Al-incorporated HfO2/SiO2 on Si(001), Si atom (bonded to 2 O at 1.63 to 1.64 Å and 2 Si at 2.35 to 2.38 Å; 0.5 Å into the Si from the Si/SiO2 interface at the channel's upper face) in a stack | PBEsol ΔSCF on HSE06 geometries (remark: atoms' shifts narrowly missed their lab check; one small model of the interface; the frozen core made Si's shifts 12% too large in test molecules) | EB − ⟨EB⟩ for Si 2p (average taken inside the Si layer) 1.52 eV | initial-state component of the Si 2p chemical shift from the mean peak position inside the silicon 0.84 eV | screening contribution to the Si 2p binding energy shift relative to the average in the interior of the Si layer 0.68 eV
gaseous RuO3F2, name: difluorotrioxoruthenium | CCSD(T)//ωB97X-D3(BJ) (remark: not checked against measurements; spin-contaminated) | adiabatic ionization potential with rearrangement of the cation 10.79 eV | vertical electron affinity (VEA) 4.46 eV
amorphous HfO2 with 6.7 OH per nm², reaction HfCl4 → HfCl3* + Cl* at a full inhibitor layer of benzenethiol (bound by PhSH + OH* → C6H5S* + H2O; 4.2 per nm²), 1.19 nm² cell, gas at 10 Pa | transition-state theory on r2SCAN+rVV10 (remark: not checked against measurements; one patch of a glass that a learned potential made; the product can fall back, so it assumes a further step that takes 1 s; with estimated vibrations) | log10 of the net turnover frequency in s⁻¹ at 150 °C, neglecting competing reactions -16.2 | log10 of the net turnover frequency in s⁻¹ at 250 °C, neglecting competing reactions -15.7 | log10 of the net turnover frequency in s⁻¹ at 350 °C, neglecting competing reactions -15.3
Σ3 (771)/(113)[1-10] ATGB in fcc Al | r2SCAN (remark: not checked against measurements) | W_sep referenced to bulk-cut surfaces after relaxation 1.88 J m⁻² | perfect-crystal cleavage energy for the planes of the boundary 2.20 J m⁻²
neutral N atom interacting with a neutral Se atom in vacuum, lowest-energy state found, with respect to the isolated atoms | scalar-relativistic ωB97M-V (remark: not checked against measurements) | two-body interaction energy at 1.5 Å separation -3.098 eV
pristine Pt(111), reaction BuSH → C4H9S* + H* (by C-H scission; BuSH = butanethiol), supercell area 1.07 nm², p_gas = 10 Pa | transition-state theory on optB88-vdW//r2SCAN+rVV10 (remark: r2SCAN+rVV10 missed its lab check on sticking probabilities; assumes that the H is carried off; its electronic state is in doubt; with estimated vibrations) | log10 of the net turnover frequency in s⁻¹ at 150 °C, neglecting competing reactions 1.5 | log10 of the net turnover frequency in s⁻¹ at 250 °C, neglecting competing reactions 3.5 | log10 of the net turnover frequency in s⁻¹ at 350 °C, neglecting competing reactions 4.2 | log10 of the net turnover frequency in s⁻¹ at 450 °C, neglecting competing reactions 3.9
hexagonal La2O3, vacancy-mediated Hf diffusion on the La sublattice, path: the lowest for long-range travel within one plane, charge -2 | r2SCAN (remark: a rival form or path lies close; not checked against measurements) | activation energy for migration under hydrostatic strain, volume change -1.5% 2.055 eV | activation energy for migration under hydrostatic strain, volume change +1.5% 1.721 eV | hopping barrier for (001) biaxial strain of -2% 2.186 eV | hopping barrier for (001) biaxial strain of +2% 1.494 eV | diffusion barrier for the most favourable orientation under uniaxial [100] loading, strain -1% 1.777 eV | diffusion barrier for the most favourable orientation under uniaxial [100] loading, strain +1% 1.810 eV
gas-phase dissociative electron attachment e⁻ + GaMe(OtBu) → GaMe + OtBu⁻ | PBE0-D3(BJ)//ωB97X-D3(BJ) (remark: not checked against measurements) | thermodynamic threshold (T = 0 K) 0.68 eV
COOH adsorbed on Ni/Si-terminated NiSi(010) (axes b < a < c) | optB88-vdW//rev-vdW-DF2 (remark: the same calculation in rev-vdW-DF2 missed its lab check) | formation energy w.r.t. H2O(g) + CH4(g) + H2(g) 0.91 eV
2×1-reconstructed Si(001) with a single atomic layer of Ge at the surface, otherwise H-saturated, reaction Cl* + H* → HCl(g) (recombinative desorption) at neighbouring atoms of two dimers in one row (Ge-Cl and Ge-H), slab model with a 2.36 nm² lateral cell | HSE06-D3(BJ)//r2SCAN+rVV10 (remark: not checked against measurements) | ΔE_rxn (separated products) 2.44 eV
nitrogen substituting for oxygen in amorphous gallium zinc oxide with Ga:Zn = 5:1, O site originally coordinated by three Ga atoms at 1.81, 1.87 and 1.96 Å | HISS (remark: a learned potential made the glass; not checked against measurements, and a related check on crystals missed; one site in one model) | trap depth Ec − Et (-1/+1) 2.13 eV | trap level Et − Ev (-1/+1) 2.26 eV
an O vacancy near the interface of amorphous SiO2 on amorphous InGaZnO4 (model 2), 5.4 Å into the amorphous SiO2 from interface 1, total charge 0, reaction: Si-Si + NH3 → Si-NH2 + H-Si | HISS + transition-state theory with a kT/h prefactor (remark: one path at one site in one model; not checked against measurements) | log10 of the ZPE-corrected forward rate constant in s⁻¹ at 125 °C -20.7 | log10 of the ZPE-corrected forward rate constant in s⁻¹ at 400 °C -6.7 | log10 of the ZPE-corrected reverse rate constant in s⁻¹ at 125 °C -14.1 | log10 of the ZPE-corrected reverse rate constant in s⁻¹ at 400 °C -2.8
amorphous WO3, OH coverage 4.1 nm⁻² (native WOx model), inhibitor layer of bis(dimethylamino)dimethylsilane (bound by SiMe2(NMe2)2 + 2 H* → SiC4H13N* + C2H7N), 1.46 nm² of surface per supercell | HSE06-D3(BJ)//r2SCAN+rVV10 (remark: r2SCAN+rVV10 missed its lab check on layers' densities and losses; one patch of a glass that a learned potential made; the first product reacted further) | mean reaction energy of the molecules added between 0 and 0.7 per nm² -1.88 eV | mean reaction energy of the molecules added between 0.7 and 1.4 per nm² -1.38 eV | mean reaction energy of the molecules added between 1.4 and 2 per nm² -0.78 eV
reaction of adsorbed AlH3Cl with adsorbed TiCl3 to give adsorbed TiHCl3 and adsorbed AlH2Cl on Al-terminated γ-TiAl(110) | harmonic transition-state theory on r2SCAN+rVV10//rev-vdW-DF2 (remark: the same calculation in rev-vdW-DF2 missed its lab check on barriers; a bond is so stretched that an adsorbate may be little more than its pieces; the energy of spin polarization is rev-vdW-DF2's; the slab's lower magnetic state isn't used) | log10 of the forward rate constant in s⁻¹ at 200 °C, per site at unit coverages 12.0 | log10 of the forward rate constant in s⁻¹ at 300 °C, per site at unit coverages 12.1 | log10 of the forward rate constant in s⁻¹ at 400 °C, per site at unit coverages 12.2
protolytic elimination of HF from WOF4 + CH3OH to form WO(CH3O)F3 in the gas phase | transition-state theory with Eckart tunneling on ωB97M-V//ωB97X-D3(BJ) (remark: this method missed its lab check on rates) | common logarithm of the limiting high-pressure reaction probability per collision at 100 °C -4.8 | common logarithm of the limiting high-pressure reaction probability per collision at 200 °C -4.8 | common logarithm of the limiting high-pressure reaction probability per collision at 300 °C -4.8 | common logarithm of the limiting high-pressure reaction probability per collision at 400 °C -4.8
4H-SiC, Si vacancy, 4H polytype, charge -2, spin 1, on the quasi-cubic site of Si, about Cs symmetry, nucleus: Si with 4 C at 1.82 to 1.90 Å, 3.69 Å from the atom with the most spin, mean of 2 alike | r2SCAN on HSE06 geometries (remark: not fully relaxed; the isotropic part lacks core polarization) | ²⁹Si isotropic hyperfine coupling constant 12.5 MHz | anisotropic part b of the silicon-29 hyperfine interaction (where A∥ = a + 2b) 0.17 MHz